With LAK on r2SCAN geometries, we obtain for a Ga atom (neighbours O at 1.81, 1.83, 1.90 and 1.93 Å; nearest metal Ga at 2.74 Å; 2.48 Å from the defect) at interstitial H (charge +1; as a hydroxyl; nearest metals Ga at 2.5 Å, Ga at 2.5 Å, Ga at 2.8 Å, Zn at 3.1 Å and Zn at 3.3 Å) in amorphous Ga-Zn oxide (Ga:Zn = 5:1) (remark: such values missed their lab check; a learned potential made the glass) a NQCC C_Q for Ga-71 of -28.5 MHz and a quadrupolar asymmetry of 0.62.

Calculations on a Ga atom (bonded to 4 O; 3.16 Å from the defect) at interstitial H (charge -1; as H on metal; nearest metals Ga at 1.5 Å, Ga at 2.4 Å, Ga at 3.1 Å, Ga at 3.2 Å and Ga at 3.3 Å) in amorphous Ga2O3 with DFT-r2SCAN (remark: such values missed their lab check; a learned potential made the glass; usually not the lowest form at this charge) yield a NQCC C_Q for Ga-71 of -13.7 MHz and a quadrupolar asymmetry of 0.87.

With HSE06 on r2SCAN geometries, we obtain for a Ga atom (bonded to 5 O; 3.24 Å from the defect) at an O vacancy (charge 0; the missing O was bonded to 1 Ga and 3 Zn; nearest metals Zn at 1.6 Å, Zn at 1.6 Å, Zn at 1.9 Å, Ga at 2.2 Å and Ga at 3.2 Å) in amorphous Ga-Zn oxide (Ga:Zn = 1:1) (remark: such values missed their lab check; a learned potential made the glass) a NQCC C_Q for Ga-71 of -24.5 MHz.

With HSE06 on r2SCAN geometries, we obtain for a Ga atom (neighbours O at 1.88, 1.92, 1.94 and 2.00 Å; H at 1.61 Å; nearest metal Ga at 2.99 Å; 1.61 Å from the defect) at an O vacancy holding one H (charge -1; as H on metal; the missing O was bonded to 1 In, 2 Ga and 1 Zn; nearest metals In at 1.6 Å, Ga at 2.0 Å, Ga at 2.1 Å, Zn at 2.7 Å and Ga at 3.5 Å) in amorphous oxide with a metal composition of In:Ga:Zn = 2:3:1 (remark: such values missed their lab check; a learned potential made the glass; it may ionize in a larger cell; metals trap two of the electrons, and in HSE06 such forms are almost never as stable as charge +1) a NQCC C_Q for Ga-71 of 25.5 MHz and a quadrupolar asymmetry of 0.87.